Computed values

* m-zirconia, substitutional C impurity at the O site, charge +3, spin 1/2, on the O site with 3 Zr at a mean 2.09 Å, about C1 symmetry, nucleus: Zr with 7 O at 2.09 to 2.23 Å, 2.92 Å from the atom with the most spin: DD-PBE0 on HSE06 geometries (remark: the isotropic part is numerically unsure by about 3 MHz; the isotropic part lacks core polarization) isotropic component of the ⁹¹Zr hyperfine tensor -7.78 MHz
* HfZrO4 in Pc, vacancy of Hf, polar orthorhombic phase, Hf and Zr in alternate (001) planes, charge -1, spin 1/2, about C1 symmetry, nucleus: Zr with 7 O at 2.04 to 2.29 Å, 5.12 Å from the atom with the most spin: r2SCAN on HSE06 geometries (remark: the state is in doubt; the isotropic part is numerically unsure by about 3 MHz; the isotropic part lacks core polarization; in a test radical the isotropic part was over 25% off the all-electron value) isotropic component of the ⁹¹Zr hyperfine tensor -0.38 MHz